In2SiO3 (Cmc21) was studied in r²SCAN+rVV10, where its theoretical band-gap energy equals 0.75 eV.
Within r²SCAN, MgCoNi (Imma) is found to have a theoretical band-gap energy of 0.00 eV.
Within HSE06, AgIn(SeO4)2 (C2/m) is found to have a theoretical band-gap energy of 2.81 eV.
Within r²SCAN, MgAl2TiO6 (P-3m1) is found to have a theoretical band-gap energy of 0.18 eV.
Ba3PbTe4 (Pm-3m) was studied in r²SCAN+rVV10, where its theoretical band-gap energy equals 1.48 eV.
Within DD-RSH-CAM with spin-orbit coupling, Sb2Si3S6 (P-1) is found to have a theoretical band-gap energy of 1.68 eV.
Within GW (G0W0 from HSE06), K4CdO3 (Imm2) is found to have a theoretical band-gap energy of 3.57 eV.
Within HSE06, KLaTc2O6 (Cmmm) is found to have a theoretical band-gap energy of 2.75 eV.
Within HSE06, Cs8CrO5(N3)3F (P1) is found to have a theoretical band-gap energy of 1.67 eV.
Within r²SCAN, Sc2RhIr11Sn2B2 (P4/mmm) is found to have a theoretical band-gap energy of 0.00 eV.
BaCaCrF7 (P2/c) was studied in HSE06, where its theoretical band-gap energy equals 5.96 eV.
Li2BeCl4 (I-42m) was studied in r²SCAN, where its theoretical band-gap energy equals 6.93 eV.